First-principles data

an O vacancy with 2 N in place of 2 O beside it near the interface of amorphous HfO2 on amorphous In2O3, 1.0 Å into the amorphous HfO2 from interface 1
functional: TASK
remark: one site in one model; a metastable level in HSE06; involves a charge at which two N have bonded as N2 or its anion; a nearby site is lower; a lower state of another sort isn't counted; the defect moves or rebonds away from this site; includes a wider rearrangement of the stack; the same calculation in HSE06 missed its lab check
transition level above valence band of amorphous In2O3 (+4/+3): 0.91 eV

CCCHCC* → CCHCC* + C* on θ-CuAl$_2$(101) (Al/Cu termination)
functional: harmonic transition-state theory on rev-vdW-DF2
remark: this method missed its lab check on barriers; the surface itself rearranges; the saddle has no imaginary mode on a rigid slab; the barrier may be too low, as DFT didn't follow the whole path
log10 of the backward rate constant in s⁻¹ (300 °C, per site at unit coverages): 5.7

ZrSi$_2$ (zirconium disilicide) in Cmcm, No. 63, vacancy-mediated migration of Pd, substitutional on the Zr site, bound to V_Zr, lattice parameters c < a < b
functional: RPBE on r2SCAN geometries
remark: not checked against measurements
solute-vacancy binding energy (positive if they attract): -0.09 eV

Al(CH$_3$)$_3$(ads) → Al(CH$_3$)$_2$(ads) + CH$_3$(ads) on the Al-terminated (100) surface of RuAl at a CH$_3$ precoverage of 6.5 nm⁻², A = 1.07 nm²
functional: optB88-vdW//rev-vdW-DF2
remark: this method puts whole depositions too far uphill; the layer rearranges into a higher form than its reference, and a lower one may exist; an adsorbed state may be short-lived
reaction energy (each species adsorbed separately): 0.65 eV